DFT results

r2SCAN + SOC gives hole transport in Tb2SnS5 (Pbam, orthorhombic) (remark: The undoped crystal's own electrons and holes change the coefficient by 10 μV/K or more up to 10¹⁹ per cm³ at 600 K and up to 10²⁰ at 900 K, and the second set's often at heavier doping and lower temperature too. Those values, of which some even have their sign reversed, hang on the gap, and on giving electrons and holes the same relaxation time. r2SCAN usually makes a gap too narrow. In the DFT code and without spin-orbit coupling, HSE06 gives these bands a gap of 0.93 eV) a Seebeck coefficient at 300 K (doping 1e+18 per cm³) of 555 μV/K, a Seebeck coefficient at 300 K (doping 1e+19 per cm³) of 358 μV/K, a Seebeck coefficient at 300 K (doping 1e+20 per cm³) of 176 μV/K and a Seebeck coefficient at 300 K (doping 1e+21 per cm³) of 66 μV/K. r2SCAN + SOC gives conduction-band electrons in CaV2O6 (C2/m, monoclinic) a Seebeck coefficient at 300 K (doping 1e+18 per cm³) of -780 μV/K, a Seebeck coefficient at 300 K (doping 1e+19 per cm³) of -582 μV/K, a Seebeck coefficient at 300 K (doping 1e+20 per cm³) of -388 μV/K and a Seebeck coefficient at 300 K (doping 1e+21 per cm³) of -208 μV/K.